Relaxed structures from a DFT study of the gas-phase addition MoOCl3 + BCl3 → Mo(BCl2O)Cl4

They can include metastable forms and fragments. Learned potentials proposed many of the starting structures.

A free molecule (1 B, 6 Cl, 1 Mo and 1 O atoms, doublet), relaxed in ωB97X-D3(BJ):
9
pbc="F F F"
Mo -0.171 -0.991 0.113
Cl -2.004 -0.416 1.367
Cl -1.226 -2.697 -0.796
Cl 1.692 -1.347 -1.174
Cl 0.863 -1.778 1.907
O -0.419 0.609 -0.833
B 0.16 1.751 -0.408
Cl 1.132 1.612 1.063
Cl -0.028 3.256 -1.239

An intermediate (1 B, 6 Cl, 1 Mo and 1 O atoms, doublet), relaxed in ωB97X-D3(BJ):
9
pbc="F F F"
Mo -0.204 0.095 1.129
Cl -0.546 2.23 1.618
Cl 1.066 -0.319 2.917
Cl -1.876 -1.233 1.729
O 0.981 -0.231 -0.116
Cl 1.241 1.066 -2.483
B 0.424 -0.195 -1.528
Cl -1.41 0.425 -1.054
Cl 0.325 -1.838 -2.214
